First-principles data

Co-decorated Σ11 (113)[1-10] STGB of FCC Ir, solute in place of Ir, solute density per area 2.72 nm⁻² / PBEsol / magnetic moment of the Co solute 1.27 μB
non-crystalline In–Ga–Zn oxide with [In]:[Ga]:[Zn] = 4:2:3, O atom (bonded to 2 In and 2 Zn; 2.59 Å from the defect) at interstitial H (charge -1; as H on metal; nearest metals Zn at 1.6 Å, Zn at 2.0 Å, Ga at 2.5 Å, In at 3.2 Å and In at 3.2 Å) / r2SCAN (remark: such values missed their lab check; a learned potential made the glass; usually not the lowest form at this charge; the sign means little, as η is near 1) / quadrupole coupling C_Q of ¹⁷O -1.77 MHz / field-gradient asymmetry η 0.91
non-crystalline In–Ga–Zn oxide with [In]:[Ga]:[Zn] = 3:1:1, In atom (bonded to 5 O; 2.64 Å from the defect) at interstitial H (charge +1; as a hydroxyl; nearest metals Zn at 2.4 Å, Zn at 2.4 Å, In at 2.6 Å, Zn at 2.8 Å and Zn at 2.9 Å) / LAK on r²SCAN geometries (remark: such values missed their lab check, which had only other elements; a learned potential made the glass) / quadrupole coupling C_Q of ¹¹⁵In -148 MHz
N occupying the oxygen site in amorphous 2:2:1 In-Ga-Zn oxide, for EF at the conduction band minimum and ½N2 and ½O2 reservoirs, at the oxygen site formerly bound to indium at 2.05, 2.07 and 2.14 Å / r2SCAN (remark: a learned potential made the glass; not checked against measurements, and a related check on crystals missed; a single hole may be bound too weakly; one site in one model) / formation energy (charge 0) 4.66 eV
Ru (elemental ruthenium) in No. 194, cleavage fracture on a (0001) plane decorated with P_Ru substitutional defects, 3.95 P atoms/nm² (1 per 4 primitive surface cells), charge-neutral supercell, cleaved between atomic layers 2.13 Å apart / RPBE on rescaled r²SCAN geometries (remark: not checked against measurements) / relaxed work of separation (both faces together) 3.85 J/m²
hydroxylated rutile SnO2(110), with 4.7 terminal OH and 4.7 bridging OH per nm², reaction O-H* + GaEt3 → O-GaEt2* + C2H6 (first ligand exchange), 1.29 nm² cell / r²SCAN+rVV10 (remark: other bonds change too; sensitive to the slab's thickness) / length of the new Ga-O bond in the product 1.95 Å
gaseous TiI⁻, triplet, anion of: titanium monoiodide / ωB97X-D3(BJ) / Ti-I distance 2.748 Å
bare β-Si3N4(0001), Hf atom (in C9H24HfN3; bonded to 3 N, H and 2 C, and to N of the surface) of the adsorbed product of the step Hf(NEtMe)4 → Hf(NEtMe)3* + NEtMe*, coverage 0.67 per nm² / r²SCAN ΔSCF on r²SCAN+rVV10 geometries (remark: its lab check passed, but had no case like this; the surface is metastable, as it has a lower form; its calibration, in a metal, may not carry over; the product may have lower forms; less sure, as electrons probably drifted into a level that the hole pulls down; less sure for a transition metal in a compound) / core-level Hf 4f7/2 binding energy (from the vacuum level of the adsorbate-free surface, calibrated to one measured line) 22.74 eV
Cu native-oxide surrogate, Cu2O(100) with 5.6 bridging OH per square nanometer, reaction C4H12NOSi* + H* → C4H13NOSi at a full inhibitor layer of bis(dimethylamino)dimethylsilane (bound by SiMe2(NMe2)2 + H* → SiC4H12N* + C2H7N; 1.4 per nm²), 1.43 nm² surface unit cell / transition-state theory on r²SCAN+rVV10 (remark: this method missed its lab check on layers' densities and losses; a higher saddle may lie on the way; its electronic state is in doubt; the saddle may be that of another motion) / log10 of the net rate per site in s⁻¹, ignoring competing reactions (150 °C) -21.8 / log10 of the net rate per site in s⁻¹, ignoring competing reactions (250 °C) -13.9 / log10 of the net rate per site in s⁻¹, ignoring competing reactions (350 °C) -8.6 / log10 of the net rate per site in s⁻¹, ignoring competing reactions (450 °C) -4.8
reaction Co(tmeda)(C2H5)Cl* → Co(tmeda)(C2H4)Cl* + H* on Al/Co-terminated CoAl(110), tmeda: tetramethylethylenediamine / rev-vdW-DF2 (remark: the program warned about an electronic state) / C-H distance in the transition state (breaking bond) 1.56 Å / magnitude of the transition state's imaginary frequency (rigid slab) 775 cm-1 / net Bader charge on the adsorbate in the transition state -1.16 e / zero-point correction to the forward barrier -0.13 eV
bare, unpassivated (110) RuAl, surface Ru atom (bonded to 6 Al and 4 Ru, and to Si of the adsorbate; 0.1 Å above the adsorbate-free surface's top heavy atom; one of 2 alike) beside intact adsorbed SiCl2, surface coverage 1.00 nm⁻² / PBEsol ΔSCF on r²SCAN+rVV10 geometries (remark: its lab check passed, but had no case like this; its calibration, in a metal, may not carry over; at best metastable, as a reacted form is lower) / core-level Ru 3d5/2 binding energy (from the Fermi level, calibrated to one measured line) 278.77 eV
Ge(100)-(2×1) with one OH and one H coadsorbed on each dimer in a non-alternating arrangement along the row, O atom (in ClMoO2; bonded to Mo; one of 2 alike) of the adsorbed product of the step O-H* + MoO2Cl2 → O-MoO2Cl* + HCl, surface coverage 0.78 nm⁻² / r²SCAN on r²SCAN+rVV10 geometries (remark: the product may have lower forms) / Bader charge of O (ground state) -0.80 e / range of the initial-state O 1s shifts over the like atoms (highest less lowest) 0.09 eV
the second transition state in the aqueous cleavage of the Si-N bond of Si(NH2)3-NH2 (a cluster model of silicon nitride) by HF with H3O⁺, 3 further explicit waters, etchant at 1 mol/L, its parts already together, associative path; at this point: H transfer / B3LYP-D4/C-PCM / Si-N distance (bond to the leaving group) 1.878 Å / magnitude of the imaginary frequency 392 cm-1
CoSi2(111) surface reaction Si2H6* → SiH3SiH2* + H* (Si-terminated slab, 16.1 at./nm² of preadsorbed Si), 1.12 nm² surface supercell / harmonic transition-state theory on r²SCAN+rVV10//rev-vdW-DF2 (remark: the same calculation in rev-vdW-DF2 missed its lab check on clean surfaces' barriers) / log10 of the forward rate constant in s⁻¹ (200 °C) 7.8 / log10 of the forward rate constant in s⁻¹ (300 °C) 8.6 / log10 of the forward rate constant in s⁻¹ (400 °C) 9.1 / log10 of the backward rate constant in s⁻¹ (300 °C, per site at unit coverages) -0.8 / log10 of the reaction probability per collision from the gas (300 °C) -3.7
reaction Ni(tmeda)Cl2* → Ni(tmeda)Cl* + Cl* on Al/Ni-terminated NiAl(110), tmeda: tetramethylethylenediamine / r²SCAN+rVV10//rev-vdW-DF2 (remark: the same calculation in rev-vdW-DF2 missed its lab check; may be bound too weakly, as this method favours another spin; further bonds break past the saddle) / activation barrier from the adsorbed reactant 0.26 eV / energy of the transition state relative to the gas-phase reactant -1.18 eV
gaseous AlCl(PH3), name: chloro(phosphine)aluminium / r²SCAN-D4//ωB97X-D3(BJ) (remark: not checked against measurements) / vertical ionization energy 8.07 eV / adiabatic ionization energy 7.27 eV / adiabatic electron affinity 0.53 eV / anion vertical detachment energy 0.80 eV